Simulation summary

Crystal  Symmetry  Method  E$_{f}$ [eV atom⁻¹]
RbMn2PuBr8  P-3  r2SCAN+U  -1.58
Pd$_{2}$Sr$_{8}$P  No. 12  r2SCAN+rVV10  -0.43
Au$_{4}$AgCa$_{2}$Si$_{3}$  No. 115  DFT (r2SCAN)  -0.45
Mg₁₄NiFeO₁₆  Pmmm, orthorhombic  r2SCAN+U  -2.83